Within r²SCAN, the monoclinic Sc₈As₄S₃(010) surface (space group C2/m) (terminated by Sc₄As₂S₂ over Sc₄As₂S and, on the other side, terminated by Sc₄As₂S over Sc₄As₂S₂) is found to have a surface energy averaged over both terminations of 0.69 J/m² and an average tensile surface stress (τ11 + τ22)/2 of 1.7 N/m. Within r²SCAN, cubic Ti₆PdSb (space group Pm3̄) is found to have a D(EF) with spin-orbit interaction of 0.75 per eV per atom. the hexagonal Nb₃VSe₆(101̄0) surface (space group P6₃22) (terminated by a half-occupied layer of Nb₂Se₄ over Nb₂VSe₄) was studied in r²SCAN, where its vacuum work function equals 4.70 eV. Within r²SCAN, the (001) surface of Mg2Cu (space group Fddd) (ending in 2 Mg over Mg) is found to have a vacuum work function of 3.93 eV.